[rev-vdW-DF2//r2SCAN+rVV10] OH-terminated amorphous TiO2 (4.1 OH nm⁻²), reaction O-H* + HfCl4 → O-HfCl3* + HCl at a full inhibitor layer of 3-hexyne (bound by hexyne + H* → C6H11*; 2.7 per nm²), less one molecule per cell,, slab cell with a surface area of 1.46 nm² (remark: not checked against measurements; an unconfirmed saddle; one patch of a glass that a learned potential made): TS energy relative to separated reactants = -1.06 eV, activation barrier from the adsorbed state = 0.84 eV, change in transition-state energy due to the inhibitor (inhibited − uninhibited, most favorable site on each) = 0.12 eV
[ωB97M-V//r2SCAN+rVV10] amorphous Si3N4 with 4.3 NH2 and 4.3 NH per nm², reaction N-H* + TiCl4 → N-TiCl3* + HCl at a full inhibitor layer of acetylacetone (enol) (bound by Hacac + NH2* → C5H7O2* + NH3; 3.4 per nm²), less one molecule per cell,, 1.16 nm² cell (remark: not checked against measurements; its edge-sharing tetrahedra may be unusually reactive; one patch of a glass that a learned potential made; the slab has a lower form): TS energy relative to separated reactants = 0.77 eV, activation barrier from the adsorbed state = 1.83 eV, ΔEr for forming the adsorbed products from the non-interacting reactants = 0.68 eV, net reaction energy with reactants and products at infinite separation = 0.39 eV
[ωB97M-V//r2SCAN+rVV10] OH-terminated amorphous Al2O3 (7.2 OH nm⁻²), reaction SiH2Cl2 → SiH2Cl* + Cl*, slab cell with a surface area of 1.11 nm² (remark: r2SCAN+rVV10 missed its lab check on barriers; one patch of a glass that a learned potential made; other bonds change too; the slab has a lower form): TS energy relative to separated reactants = -0.67 eV
[rev-vdW-DF2//r2SCAN+rVV10] bare W(110), reaction [C2H3O2]* + Zr(NMe2)4 → NMe2* + [C2H3O2]Zr(NMe2)3* (Zr(NMe2)4 = tetrakis(dimethylamido)zirconium) at a full inhibitor layer of acetic acid (bound by AcOH → C2H3O2* + ½ H2; 7.4 per nm²), less one molecule per cell,, 1.48 nm² cell (remark: not checked against measurements; from a constrained structure, not a true saddle): TS energy relative to separated reactants = 4.83 eV, activation barrier from the adsorbed state = 5.28 eV